Computed values

N substituting for O near the a-Al2O3/a-InGa3Zn2O8 interface, 0.7 Å into the amorphous Al2O3 from interface 1, at a site bonded to 3 Al | DFT-HSE06 (remark: one site in one model; a metastable level; a lower electronic state wasn't relaxed; includes a wider rearrangement of the stack; not converged with the cell's size; an unsure charge correction; its depth differs with its charge; this method missed its lab check) | ε(+4/+3) − E_VBM, a-InGa3Zn2O8 2.60 eV | thermodynamic transition level (+4/+3), energy below the conduction band minimum of amorphous InGa3Zn2O8 0.26 eV | ε(+4/+3) − E_VBM, a-Al2O3 2.33 eV | thermodynamic transition level (+4/+3), energy below the conduction band minimum of amorphous Al2O3 3.11 eV
N on O's site near the interface of amorphous HfO2 on amorphous InGa3Zn2O8, 2.3 Å into the amorphous InGa3Zn2O8 from interface 1, at a site bonded to 2 Ga + 1 In | HISS (remark: one site in one model; the glass itself may hold the carrier; includes a wider rearrangement of the stack; not converged with the cell's size; the same calculation in HSE06 missed its lab check) | ε(0/-1) − E_VBM, a-InGa3Zn2O8 3.49 eV